Simulation summary

1. 2H-WSe2 (P63/mmc), Ti on W's site, net spin 0 μB at charge 0 and 1 μB at charge -1: HSE06 (remark: the spin is unsure; from an extrapolated curve; such barriers missed their lab check, and real ones can be far lower) classical hole capture barrier at charge -1 from the configuration coordinate diagram 0.34 eV